First-principles data

At the r²SCAN+rVV10 level, a freestanding Hf0.5Zr0.5O2 membrane with (011) faces and 8 cation layers, derived from the monoclinic P21/c polymorph (interleaved Hf and Zr planes, top and bottom surfaces each with 3 HCl adsorbed per 38 Å² cell) (remark: not checked against measurements; some molecules are loosely bound and turn easily; sensitive to the arrangement of H; the k-mesh can miss a band edge) shows an ionization energy (IE) on the side with the higher vacuum energy of 7.97 eV, an ionization energy of the surface with the lower vacuum level of 7.19 eV, an electron affinity (E_vac − EC), higher-E_vac face of 4.42 eV, an electron affinity Eea of the termination with the lower vacuum energy of 3.64 eV and a calculated electronic band gap (counting any surface states) of 3.55 eV.